Calculations on Ag2 Cd1 S4 Si1 (#121) (temperature: 300, carriers: electrons, doping: 19) with r2SCAN yield an AMSET electron mobility along the second-best axis at 300 K of 159 cm2/V·s, a ratio of POP to total scattering rate for electrons in the pristine crystal at T = 300 K of 90 %, an electron POP scattering rate at 300 K (undoped crystal) of 45.5 per ps, an electron mobility at n = 10¹⁹ cm⁻³ and 300 K (AMSET) of 179 cm2/V·s, a σ (AMSET, n_e = 10¹⁹ cm⁻³, T = 300 K) of 286 S/cm and an n-type PF_max at 300 K (AMSET, best axis) of 5.6 μW/(cm K²).
With r2SCAN, we obtain for Al1 Cu2 In1 Mg28 O32 (#65) (temperature: 300, carriers: electrons, doping: 19) an AMSET electron mobility along the second-best axis at 300 K of 146 cm2/V·s, a ratio of POP to total scattering rate for electrons in the pristine crystal at T = 300 K of 95 %, an electron POP scattering rate at 300 K (undoped crystal) of 27.7 per ps, an electron mobility at n = 10¹⁹ cm⁻³ and 300 K (AMSET) of 105 cm2/V·s, a σ (AMSET, n_e = 10¹⁹ cm⁻³, T = 300 K) of 167 S/cm and an n-type PF_max at 300 K (AMSET, best axis) of 3.9 μW/(cm K²).
Calculations on Ba1 Ca1 Si1 (#62) (temperature: 300, carriers: electrons, doping: 19) with r2SCAN yield an AMSET electron mobility along the second-best axis at 300 K of 86 cm2/V·s, a ratio of POP to total scattering rate for electrons in the pristine crystal at T = 300 K of 97 %, an electron POP scattering rate at 300 K (undoped crystal) of 43.3 per ps, an electron mobility at n = 10¹⁹ cm⁻³ and 300 K (AMSET) of 157 cm2/V·s, a σ (AMSET, n_e = 10¹⁹ cm⁻³, T = 300 K) of 252 S/cm and an n-type PF_max at 300 K (AMSET, best axis) of 12.3 μW/(cm K²).